Within DFT (PBE), rhombohedral PtMnF6 (R-3) is found to have a heat of formation of -1.79 eV/atom.
monoclinic Mn2TeO6 (P21/c) (element: Li) was studied in r2SCAN+U, where its mean potential for lithium intercalation equals 2.72 V and its Li intercalation capacity equals 154 mAh/g.
cubic Cs2GeBr6 (Fm-3m) was studied in r2SCAN+rVV10, where its density ρ equals 4.52 g/cc, its formation energy ΔEcp relative to the most competing phases equals -21 meV per atom and its atomization energy per atom equals 2.91 eV/atom.
Within r2SCAN meta-GGA, orthorhombic Ni3Ba2N2 (Cmce) is found to have a volume of 19.3 Å³/atom.
tetragonal AcAg2BS4 (I-42m) was studied in HSE06 hybrid DFT, where its calculated minimum direct band gap equals 1.55 eV.
RbSc(CO3)2 (R-3) was studied in r2SCAN meta-GGA, where its magnetic moment equals 0.00 Bohr magnetons per atom.
Ba2YTi3O8 (P4/mmm) was studied in r2SCAN meta-GGA, where its density ρ equals 5.88 g/cc, its formation energy ΔEcp relative to the most competing phases equals 27 meV per atom, its atomization energy per atom equals 6.52 eV/atom and its total density of states (TDOS) at EF equals 0.29 per eV per atom.
Within r2SCAN+rVV10, rock-salt HgO (Fm-3m) is found to have a heat of formation of -0.32 eV/atom. Experimentally, HgO (montroydite, Pnma) has a formation enthalpy of -21.71 kcal/mol (red form).
Within HSE06 hybrid DFT, tetragonal magnesium fluorozirconate (P42/m) is found to have a calculated minimum direct band gap of 8.60 eV.
Within r2SCAN meta-GGA, orthorhombic LiGe2N3 (Cmc21) is found to have a density ρ of 4.86 g/cc, a formation energy ΔEcp relative to the most competing phases of -133 meV per atom and an atomization energy per atom of 4.40 eV/atom.
Within r2SCAN meta-GGA, triclinic MoSI (P-1) is found to have a magnetic moment of 0.00 Bohr magnetons per atom.
Within HSE06 hybrid DFT, trigonal BiCmCl6 (P-3) is found to have a calculated band gap Eg of 4.72 eV.
tetragonal Cr2Mg9Sb2Se7 (I4/mmm) was studied in r2SCAN+rVV10, where its density ρ equals 4.49 g/cc, its formation energy ΔEcp relative to the most competing phases equals 58 meV per atom, its atomization energy per atom equals 3.48 eV/atom and its total density of states (TDOS) at EF equals 0.03 per eV per atom.
Within DD-r2SCANH with spin-orbit coupling, LuMoO4(OH) (C2/c) is found to have a calculated band gap Eg of 7.27 eV.
Li5Hf2B2 (P-6m2) was studied in DFT (PBE), where its magnetic moment equals 0.00 Bohr magnetons per atom.
Ti2CO (P63/mmc) was studied in r2SCAN meta-GGA, where its shear modulus of elasticity equals 144 GPa and its modulus of elasticity in tension equals 361 GPa.
tetragonal BiCaCs (P4/nmm) was studied in r2SCAN meta-GGA, where its clamped-ion permittivity ε∞ computed with the r2SCAN functional equals 6.10.
orthorhombic MnVBC (Cmcm) was studied in r2SCAN meta-GGA, where its calculated band gap Eg equals 0.00 eV.
Within r2SCAN+rVV10, rhombohedral Sr2PCl (R-3m) is found to have a volume of 29.5 Å³/atom.
Within r2SCAN meta-GGA, NaPtAs (P213) is found to have a heat of formation of -0.55 eV/atom.
Within HSE06 hybrid DFT, rhombohedral BiPbMgLi5 (R3m) is found to have a volume of 19.4 Å³/atom.
Within r2SCAN+U, monoclinic VMgO3 (Cc) is found to have a heat of formation of -2.69 eV/atom.
Within HSEsol, tetragonal ZnBaI4 (I41/a) is found to have a magnetic moment of 0.00 Bohr magnetons per atom.
Within r2SCAN meta-GGA, AgBC4N4 (P-43m) is found to have a magnetic moment of 0.00 Bohr magnetons per atom.
orthorhombic CoLuSi (Pnma) was studied in r2SCAN meta-GGA, where its magnetic moment equals 0.00 Bohr magnetons per atom.
Within r2SCAN meta-GGA, hexagonal Sn2Ba (P63/mmc) is found to have a heat of formation of -0.65 eV/atom.
Within r2SCAN meta-GGA, tetragonal NiCuTl2Cl6 (P4/mmm) is found to have a heat of formation of -0.99 eV/atom.
CoReO4 (Immm) (element: Co) was studied in PBEsol+U+V, where its average linear-response Hubbard U equals 8.80 eV, its mean linear-response V (metal–ligand) equals 1.32 eV and its d-orbital contribution to the valence band maximum from PBEsol+U+V equals 38 %.
TiCuGeSb (P4/nmm) was studied in r2SCAN+rVV10, where its heat of formation equals -0.29 eV/atom.
Within r2SCAN meta-GGA, hexagonal Rh6BaB4 (P6/mmm) (non-spin-polarized) is found to have a heat of formation of -0.43 eV/atom.
Fe2OCl4 (Pmmn) was studied in r2SCAN meta-GGA, where its largest local moment equals 3.44 μB, its saturation magnetization equals 0.00 T and its energetic preference for ferromagnetism over the lowest-lying alternative ordering equals -277 meV per magnetic atom.
Within r2SCAN+rVV10, monoclinic Al2LiBr6Cl (P21) is found to have a volume of 33.3 Å³/atom.